Calculated properties

According to B3LYP-D4/C-PCM, the third intermediate in the aqueous cleavage of the Si-Sb bond of SiF3-SbH2 (a cluster model of antimony-doped silicon) by HF2⁻ (3 further explicit waters, etchant at 1 mol/L, associative path; at this point: with the bond broken and a new group on the center) has a Si–Sb_LG distance (LG: leaving group) of 4.466 Å.